crystal	theory	remark	result
splitting of adsorbed SiCl4 into adsorbed SiCl3 and one chlorine adatom on the silicon-terminated (210) face of HfSi (axis lengths b < c < a)	optB88-vdW//rev-vdW-DF2	not checked against measurements	reaction energy (each species adsorbed separately) -2.25 eV
gas-phase reaction TaBr4 → TaBr3 + Br	r²SCAN-D4//PBE0-D3(BJ)	not checked against measurements; a ground state's spin is unsure	reaction enthalpy at 298 K 376.5 kJ/mol